Calculated properties

Compound  Space group  System  Method  Remark  Result
ordered HgSe0.5Te0.5  R3m  -  r2SCAN  -  calculated highest occupied to lowest unoccupied eigenvalue gap 0.000 eV; calculated largest energy gap near the Fermi level 0.208 eV
TaNb5N6  Pmm2  fluorine atom occupying a nitrogen lattice site (site 4 of 4), 1 in 12  LDA  -  calculated highest occupied to lowest unoccupied eigenvalue gap 0.000 eV
ordered TiPtGe0.5Si0.5  R3m  neutral vacant germanium site, 24-atom cell  PBEsol  -  calculated highest occupied to lowest unoccupied eigenvalue gap 0.000 eV
Sc3InN4  I4/mmm  Hg substituting for In, 1 in 4  LDA  -  calculated highest occupied to lowest unoccupied eigenvalue gap 0.000 eV
LiAsSe2  C2/m  phosphorus atom occupying an arsenic lattice site, 1 in 8  PBEsol  -  calculated highest occupied to lowest unoccupied eigenvalue gap 0.084 eV
α2-trititanium aluminide  -  indium atom occupying an aluminum lattice site, 1 in 6  LAK  -  calculated highest occupied to lowest unoccupied eigenvalue gap 0.000 eV
half-Heusler ScNiSb  F-43m  neutral Ni-on-Sb antisite, 24-atom cell  r2SCAN  -  calculated highest occupied to lowest unoccupied eigenvalue gap 0.000 eV
SnGeSi14  P-42m  neutral Si vacancy (site 1 of 5), 32-atom cell  PBEsol  -  calculated highest occupied to lowest unoccupied eigenvalue gap 0.000 eV
monoclinic AlNbO4  C2/m  As substituting for O (site 2 of 4), 1 in 32  PBE  doubtful  calculated highest occupied to lowest unoccupied eigenvalue gap 0.000 eV
KMo3Se3  P63/m  neutral vacant potassium site, 28-atom cell  r2SCAN+D3(BJ)-ATM  -  calculated highest occupied to lowest unoccupied eigenvalue gap 0.000 eV
zirconium silicon sulfide  P4/nmm  neutral interstitial sulfur, 24-atom cell  RPBE  -  calculated highest occupied to lowest unoccupied eigenvalue gap 0.000 eV
MgZnO2  P3m1  Ga substituting for Zn (site 3 of 3), 16.7% Ga  revPBE  -  calculated highest occupied to lowest unoccupied eigenvalue gap 0.000 eV